Computed values

PBE predicts that LuHfRh2 (Fm-3m) has a ΔH_f of -0.9 eV atom⁻¹.

PBE predicts that KMnS₂ (I4̄2d) has a ΔH_f of -0.8 eV atom⁻¹.

PBE predicts that Ni₂SbTe₂ (P6₃/mmc) has a ΔH_f of -0.3 eV atom⁻¹.

r2SCAN predicts that Cs2CdTcCl6 (Fm-3m) has a ΔH_f of -1.5 eV atom⁻¹.

r2SCAN predicts that Cr2SiB2 (Cmmm) has a ΔH_f of -0.3 eV atom⁻¹.

r2SCAN gives Fe₅Co₃ (P4/mmm) a ΔH_f of -0.2 eV atom⁻¹.

HSEsol gives Li₃PSe₄ (P4̄3m) a ΔH_f of -0.9 eV atom⁻¹.

r2SCAN+U predicts that BaFe2PdO5 (Pmma) has a ΔH_f of -1.7 eV atom⁻¹.

r2SCAN gives KIrGe₄ (I4/mcm) a ΔH_f of -0.2 eV atom⁻¹.

r2SCAN predicts that MgNi4Al3 (R-3m) has a ΔH_f of -0.5 eV atom⁻¹.

r2SCAN gives Na₄IrO₄ (Pmmm) a ΔH_f of -1.2 eV atom⁻¹.

r2SCAN predicts that Ag₂WS₄ (P4̄2c) has a ΔH_f of -0.4 eV atom⁻¹.

PBE gives SbOF (P2₁/m) a ΔH_f of -1.7 eV atom⁻¹.

r2SCAN predicts that Na₅Ti₃O₈ (F222) has a ΔH_f of -2.6 eV atom⁻¹.

HSE06 predicts that Rb₂LiScF₆ (Fm3̄m) has a ΔH_f of -3.5 eV atom⁻¹.

r2SCAN predicts that KMn₃O₆ (Cm) has a ΔH_f of -2.0 eV atom⁻¹.

r2SCAN gives Na₅BiO₄ (P1̄) a ΔH_f of -1.4 eV atom⁻¹.

r2SCAN predicts that NaRuO3 (R-3c) has a ΔH_f of -1.4 eV atom⁻¹.

HSE06 predicts that Pb₂ZnF₆ (Fmm2) has a ΔH_f of -2.4 eV atom⁻¹.

r2SCAN predicts that BaSn₂S₄ (Ama2) has a ΔH_f of -1.1 eV atom⁻¹.

HSE06 gives Cs₂AgCuCl₆ (I4/mmm) a ΔH_f of -1.2 eV atom⁻¹.

r2SCAN predicts that NaCd₂ (Fd3̄m) has a ΔH_f of -0.1 eV atom⁻¹. Measurements on NaCd2 (γ) find a formation enthalpy of -35 kJ/mol, or -0.121 eV/atom.

r2SCAN+U gives orthorhombic CaFeO₃ a ΔH_f of -2.2 eV atom⁻¹.

r2SCAN gives Rb₃VTe₄ (I4̄3m) a ΔH_f of -0.9 eV atom⁻¹.

r2SCAN gives KMnF4 (C2/c) a ΔH_f of -3.0 eV atom⁻¹.

r2SCAN predicts that Cs₂Fe₂O₃Se (R32) has a ΔH_f of -1.6 eV atom⁻¹.

r2SCAN gives La₃NS₃ (Pnma) a ΔH_f of -2.3 eV atom⁻¹.

HSEsol predicts that KAuS₂ (P4/mbm) has a ΔH_f of -0.6 eV atom⁻¹.

r2SCAN gives CeAu₄Ga₂ (I4/mmm) a ΔH_f of -0.5 eV atom⁻¹.

r2SCAN predicts that Ti₄TaP₅ (R3̄m) has a ΔH_f of -1.2 eV atom⁻¹.

HSE06 predicts that ordered Mg₀.₅Zn₀.₅TiO₃ (R3) has a ΔH_f of -2.8 eV atom⁻¹.

r2SCAN+rVV10 gives Cu3PSeS3 (P21) a ΔH_f of -0.3 eV atom⁻¹.